crystal  symmetry  system  functional  remark  formation energy per atom [eV atom⁻¹]  lab value
Ga2Al4NSb5  P3m1, No. 156  -  PBEsol  -  0.0  -
Sc2Pb2CP2  P-6m2  -  PBE  -  -0.1  -
In2NSb  P-4m2, No. 115  -  r2SCAN  -  0.2  -
TiW2Al  Fm-3m  -  MACE-MPA-0 (machine-learned potential)  -  0.2  -
EuAu4As4P2  C2/c, No. 15  -  PBE+U  -  -0.2  -
Ga5AsSb4  P4/mmm, No. 123  -  r2SCAN  -  0.3  -
nickel silicide NiSi2  I4/mmm, No. 139  -  PET-OMat-S (machine-learned potential)  -  0.0  NiSi2 (Fm-3m): formation enthalpy -94.5 kJ/mol (298 K)
Ba-Ca-Bi compound Ba3Ca2Bi3  P-4m2, No. 115  -  r2SCAN  doubtful: it includes the strain energy of another functional's geometry  -0.8  -
iridium gold nitride IrAu3N  Pm-3m, No. 221  -  PBE  -  1.1  -
indium gallium aluminum antimonide In2GaAlSb4  R3m, No. 160  -  rSCAN  doubtful: it includes the strain energy of another functional's geometry  -0.2  -
aluminum indium nitride AlIn3N4  Pmm2, No. 25  -  LDA  -  -0.1  -
InBSb2  P3m1, No. 156  -  r2SCAN  -  0.4  -
WMo  I41/amd  -  PBE+rVV10L  doubtful: it includes the strain energy of another functional's geometry  0.0  -
In4Sb3P  P-43m, No. 215  -  PBEsol  -  -0.1  -
silver bismuth oxide AgBiO2  C2/m, No. 12  -  PBE+D3(BJ)  doubtful: it includes the strain energy of another functional's geometry  -0.8  -
scandium yttrium indium oxide Sc2YInO6  Cm, No. 8  -  SevenNet-0 (machine-learned potential)  -  -3.0  -
strontium tin oxide SrSnO3  Imma, No. 74  -  MACE-MPA-0 (machine-learned potential)  -  -2.4  -
barium gold selenide BaAu2Se2  I4/mmm, No. 139  -  PBEsol  doubtful: it includes the strain energy of another functional's geometry  -0.7  -
Sr-Mg-Hf compound SrMg4Hf  P-6m2, No. 187  -  SevenNet-l3i5 (machine-learned potential)  -  0.1  -
ScAlN2  R-3m  R-3m order with 12% unlike pairs  rev-vdW-DF2  doubtful: it includes the strain energy of another functional's geometry  -1.7  -
CsCl-type RuSi  -  -  PBEsol  doubtful: it includes the strain energy of another functional's geometry  -0.7  RuSi (phase not stated): formation enthalpy -67 kJ/mol (298 K)
barium calcium silicide BaCaSi4  P2/m, No. 10  -  PET-OMAD-S (machine-learned potential)  -  -0.4  -
titanium niobium tungsten carbide TiNb3WC5  R3m, No. 160  -  PET-MAD-S 1.6 (machine-learned potential)  -  -0.6  -
Ge3SSeTe  P3m1, No. 156  -  PBEsol  -  -0.2  -